Computed values

RbScCl2F2 (space group P4/mmm, No. 123) | r2SCAN | mass density 2.85 g cm⁻³ | cohesion energy 4.74 eV per atom
C3O3N3Br3 (space group Fmm2, No. 42) | r²SCAN+D4 | mass density 2.88 g cm⁻³ | energy above the convex hull of competing phases 295 meV per atom
KCr2F6 (space group I-4m2) | r²SCAN+U | mass density 3.33 g cm⁻³ | energy above the convex hull of competing phases 16 meV per atom
Cs2CuFeF6 (space group Fm-3m, No. 225) | r²SCAN+U | mass density 5.25 g cm⁻³
Y2SbAs (space group Fd-3m, No. 227) | r²SCAN+rVV10 | mass density 5.78 g cm⁻³ | energy above the convex hull of competing phases 21 meV per atom | cohesion energy 5.23 eV per atom | total density of states (TDOS) at E_F 0.10 per eV per atom
Zr4Sb2H (space group I4mm) | r2SCAN | mass density 7.36 g cm⁻³ | energy above the convex hull of competing phases -9 meV per atom | cohesion energy 5.06 eV per atom | total density of states (TDOS) at E_F 0.37 per eV per atom
CsBr2F (space group Cmcm) | r²SCAN+rVV10 | mass density 3.75 g cm⁻³ | cohesion energy 2.64 eV per atom
Cs3BiCl6 (space group P21/c) | r²SCAN+rVV10 | mass density 3.60 g cm⁻³ | energy above the convex hull of competing phases 34 meV per atom | cohesion energy 3.22 eV per atom [observed: Cs3BiCl6 (C2/c): density = 3.64 g/cm³ (298 K)]
calcium oxide (space group Pm-3m, No. 221) | r2SCAN | mass density 3.81 g cm⁻³ | energy above the convex hull of competing phases 477 meV per atom [observed: CaO (Fm-3m): density = 3.3 g/cm³ (298 K)]
CeMoN3 (space group R-3c, No. 167) | r2SCAN | mass density 7.61 g cm⁻³ | energy above the convex hull of competing phases 32 meV per atom | cohesion energy 5.86 eV per atom | total density of states (TDOS) at E_F 0.72 per eV per atom
CaMgRhH5 (space group Imm2, No. 44) | r2SCAN | mass density 3.47 g cm⁻³ | energy above the convex hull of competing phases 26 meV per atom | cohesion energy 3.12 eV per atom
Rb2PaTaSe6 (space group P2_1/c, No. 14) | r²SCAN+rVV10 | mass density 5.91 g cm⁻³ | energy above the convex hull of competing phases 19 meV per atom | cohesion energy 4.62 eV per atom